According to PBEsol, In₂CuGeO₆ (P6̄m2) (-1.2% biaxial strain in the (0001) plane) has a density of states within about 0.2 eV of the Fermi level of 0.132 states/eV per atom, a spin polarisation near the Fermi level of 1.10 %, a largest spin moment on one atom of 0.596 μB, an energy relative to the unstrained cell of 2.496 meV/atom and a mean in-plane stress, positive in tension of -2.750 GPa.
At the r2SCAN+SOC level, Ba-122 (Fe₂BaAs₂) (-1.6% uniaxial strain along [001]) shows a density of states within about 0.2 eV of the Fermi level of 0.557 states/eV per atom.
At the LDA level, In₂AgNiPd (P3m1) shows a density of states within about 0.2 eV of the Fermi level of 0.516 states/eV per atom.
According to LDA, FeYTe₃ (Pm3̄m) has a density of states within about 0.2 eV of the Fermi level of 1.391 states/eV per atom, a spin polarisation near the Fermi level of -53.01 % and a largest spin moment on one atom of 1.344 μB.
According to PBE, Al₆CuAg (P4/mmm) (-0.8% biaxial strain in the (001) plane) has a density of states within about 0.2 eV of the Fermi level of 0.340 states/eV per atom.
According to vdW-DF-C09, P2Pd (I4/mmm) has a density of states within about 0.2 eV of the Fermi level of 0.517 states/eV per atom and a mean Fermi velocity of 5.357 10⁵ m/s.
According to PBE, Cr₂GdKO₆ (P4/mmm) has a density of states within about 0.2 eV of the Fermi level of 0.428 states/eV per atom, a spin polarisation near the Fermi level of 99.98 % and a largest spin moment on one atom of 6.791 μB.
At the LDA level, Ag6AlSb (Pmm2) shows a density of states within about 0.2 eV of the Fermi level of 0.252 states/eV per atom.